{"formula": "TiSi2O6 with an amorphous structure", "case": "one NO molecule, at one cell's bottleneck, in a ring of 3 Ti, 4 Si and 7 O atoms, centred 1.97 Å from the nearest atom of the undisturbed glass, closest contact N to O 2.40 Å, at the transition state", "xc": "r²SCAN+rVV10", "remark": "a learned potential made the glass; the search can miss sites where the gas takes an electron or reacts", "highest harmonic vibrational wavenumber of the guest in the rigid glass [cm^-1]": 1960, "harmonic vibrational frequency of the guest's 2nd highest mode with the glass atoms frozen [cm^-1]": 260, "3rd highest harmonic vibrational wavenumber of the guest in the rigid glass [cm^-1]": 230, "rigid-host harmonic frequency ω of guest mode 4 (in descending order of frequency) [cm^-1]": 180, "rigid-host harmonic frequency ω of guest mode 5 (in descending order of frequency) [cm^-1]": 140}